DFT results

Formula	Space group	Functional	Formation enthalpy [eV per atom]	measured
Ag4Sn3Se5	R3m, rhombohedral	DFT (PBE)	-0.2	-
ordered W0.5Mo0.5Br3	P-62m, hexagonal	r²SCAN+U+rVV10	-0.8	-
Pd3P2S8	P-3m1, trigonal	r²SCAN+rVV10	-0.4	-
Li2Co3NbO8	P63mc	r²SCAN+U	-1.9	-
Li2Co3	P4/nmm, tetragonal	DFT (r2SCAN)	0.1	-
BaSeO3	P21/m, monoclinic	DFT (PBE)	-1.9	formation enthalpy = -1036.7 kJ/mol, or -2.1489 eV/atom (powder, 298 K, solution calorimetry)
CsAgBr2	Cmcm, orthorhombic	r²SCAN+rVV10	-1.3	-
V2Ru2C	P63/mmc	DFT (r2SCAN)	-0.1	-
Ca3Al2Si3O12	Ia-3d	DFT (r2SCAN)	-3.3	formation enthalpy = -6632.9 kJ/mol (grossular, 298 K, assessed for consistency with phase equilibria)
BeAl2GeO6	P21	DFT (r2SCAN)	-2.8	-
Tl4InAs3	Pc, monoclinic	r²SCAN+rVV10	0.0	-
RuSe2	I-42d, tetragonal	DFT (r2SCAN)	0.0	RuSe2 (Pa-3): formation enthalpy = -175.3 kJ/mol (298 K)